First-principles data

compound	space group	case	method	result
Ca₆SiGeO₂	Fm3̄m, No. 225	-	r2SCAN meta-GGA	volume 20.8 Å³/atom
V₅Pt	C2/m, No. 12	on the lattice of Ta5Pt	r2SCAN meta-GGA	density of states within about 0.2 eV of the Fermi level 1.077 states/eV per atom
CaPtN	P4/mmm	-	DFT (PBEsol)	volume 16.2 Å³/atom
TiNbCu₂	P4/mmm, No. 123	on the lattice of TiNbZn2	HSE06 hybrid DFT	density of states within about 0.2 eV of the Fermi level 0.922 states/eV per atom; mean Fermi velocity 4.062 10⁵ m/s